Calculated properties

crystal; space group; functional; result
Y2MnPt3Ga4 intermetallic; P-4m2; r²SCAN; "mean Bader basin volume (Y) 15.6 Å³; mean Bader basin volume (Mn) 14.0 Å³; mean Bader basin volume (Pt) 25.6 Å³; mean Bader basin volume (Ga) 15.3 Å³"
SrZn11 intermetallic; I41/amd; r²SCAN; "mean Bader basin volume (Sr) 18.3 Å³; mean Bader basin volume (Zn) 15.7 Å³"
ZrGeAs; P4/nmm; r²SCAN; "mean Bader basin volume (Zr) 13.9 Å³; mean Bader basin volume (Ge) 19.4 Å³; mean Bader basin volume (As) 23.5 Å³"
EuC2 (europium carbide); I4/mmm; r²SCAN; "mean Bader basin volume (Eu) 18.3 Å³; mean Bader basin volume (C) 15.9 Å³"
Sc3Ru intermetallic; Pnma; r²SCAN; "mean Bader basin volume (Sc) 15.5 Å³; mean Bader basin volume (Ru) 38.4 Å³"
Cs2Na12S7 (cesium sodium sulfide); P-3; r²SCAN; "mean Bader basin volume (Cs) 37.9 Å³; mean Bader basin volume (Na) 10.2 Å³; mean Bader basin volume (S) 43.5 Å³"
Mg13Au2 intermetallic; P-1; r²SCAN; "mean Bader basin volume (Mg) 16.2 Å³; mean Bader basin volume (Au) 58.0 Å³"
C6H4CuN2O10; C2/c; r2SCAN+U+rVV10; "mean Bader basin volume (Cu) 9.1 Å³; mean Bader basin volume (C) 7.1 Å³; mean Bader basin volume (O) 14.8 Å³; mean Bader basin volume (N) 6.7 Å³; mean Bader basin volume (H) 1.8 Å³"
Rb3NaSe2 (rubidium sodium selenide); Ibam; r2SCAN+rVV10; "mean Bader basin volume (Rb) 31.5 Å³; mean Bader basin volume (Na) 10.5 Å³; mean Bader basin volume (Se) 53.1 Å³"
Sr2ScSb2; Ibam; r2SCAN+rVV10; "mean Bader basin volume (Sr) 22.7 Å³; mean Bader basin volume (Sc) 14.8 Å³; mean Bader basin volume (Sb) 56.6 Å³"
V2MoSe4S2; P3m1; r2SCAN+rVV10; "mean Bader basin volume (V) 9.7 Å³; mean Bader basin volume (Mo) 12.9 Å³; mean Bader basin volume (Se) 25.8 Å³; mean Bader basin volume (S) 23.3 Å³"
GdPtGe2 (gadolinium platinum germanide); Immm; r²SCAN; "mean Bader basin volume (Gd) 17.6 Å³; mean Bader basin volume (Pt) 23.0 Å³; mean Bader basin volume (Ge) 18.8 Å³"